Fe3Ge in Pm-3m, #221 by EV93 => net magnetic moment μ 1.62 μB per atom [experimental value: saturation moment per atom = 1.65 μB (cubic)]
Ni3Pd3FeCo in P4mm, #99 by DFT-r2SCAN => net magnetic moment μ 1.09 μB per atom
Mn2Zn5 in C2/c by r2SCAN+rVV10 (remark: not the ground state) => net magnetic moment μ 1.08 μB per atom
FeYB in P4/nmm, #129 by DFT-r2SCAN => net magnetic moment μ 0.38 μB per atom
(1 1 0)-oriented AlFeMnW surface in F-43m, #216, slab thickness = 4.1 Å by PBEsol+SOC => net magnetic moment μ 0.51 μB per atom
(10-10)-oriented Rh5Cr surface in P-62m, #189, slab thickness = 4.0 Å by DFT-PBEsol => net magnetic moment μ 0.26 μB per atom
(11-20)-oriented ordered MnAs0.5Sb0.5 surface in P-6m2, #187, slab thickness = 7.5 Å by DFT-PBEsol => net magnetic moment μ 1.51 μB per atom
Ni2Pt5Co2Fe in P4/mmm, #123 by DFT-HSE06 => net magnetic moment μ 1.15 μB per atom
(1 0 0)-oriented FeLaSi2 surface in Cmcm, #63, slab thickness = 10.3 Å by r2SCAN+rVV10 => net magnetic moment μ 0.62 μB per atom
(0 0 1)-oriented FeMnB3 surface in Cmcm, #63, slab thickness = 7.4 Å by DFT-PBEsol => net magnetic moment μ 0.61 μB per atom
alpha-MnS in Fm-3m by MS-PBEl => net magnetic moment μ 2.49 μB per atom
SbVS4 in C2/m, #12 by HSE06+D3(BJ) => net magnetic moment μ 0.33 μB per atom